According to r²SCAN, AlIn2P3 in Imm2 has a magnetic moment of 0.0 μB/atom.
At the r²SCAN level, YAuZn4 in P-6m2 shows a magnetic moment of 0.0 μB/atom.
According to r²SCAN+rVV10, the (510) surface of SrPd2Sn4 in Cmcm has a work function φ of 4.0 eV.
At the Boltzmann equation in r²SCAN+U, with Ba's mass set to 19 level, BaNiF4 in Cmc21 (temperature: 300, grain: 20, mass of: Ba, mass: 19.0) (remark: without scattering by spins) shows a κl,avg (300 K, BTE, r2SCAN+U, mass of one element modified) of 2.19 W/mK, a largest eigenvalue of the κl tensor at 300 K (Peierls–Boltzmann equation, r2SCAN+U, mass of one species rescaled) of 2.77 W/mK, a lattice thermal conductivity along the least conductive direction at 300 K (BTE, r2SCAN+U, atomic mass of one element modified) of 1.59 W/mK, a max/min anisotropy of κ_lat at 300 K from the r2SCAN+U phonon BTE with mass substitution on one element of 1.74, an isotopically pure κ_lat at 300 K (orientational average, phonon BTE, r²SCAN+U, mass substitution on one element) of 2.19 W/mK and an a-axis lattice thermal conductivity at 300 K (BTE, r2SCAN+U, atomic mass of one element modified) of 2.77 W/mK.